formula  space group  case  method  result
ClLaTe  P4/nmm, No. 129  -  PBE0  calculated minimum vertical band gap 1.800 eV
GeSb<sub>2</sub>Te<sub>4</sub>  -  sheet  LDA  calculated E<sub>gap</sub> 0.4 eV